Simulation summary

LAK on r2SCAN geometries predicts that a Zn atom (bonded to 4 O; 3.17 Å from the defect) at an O vacancy (charge +2; the missing O was bonded to 2 Ga and 1 Zn; nearest metals Ga at 1.9 Å, Ga at 2.0 Å, Zn at 2.7 Å, Zn at 2.8 Å and Zn at 3.2 Å) in InGaZnO$_{4}$ quenched into the amorphous state at 3 K ps⁻¹ (remark: such values missed their lab check; a learned potential made the glass) has a ⁶⁷Zn C_Q of -18.4 MHz.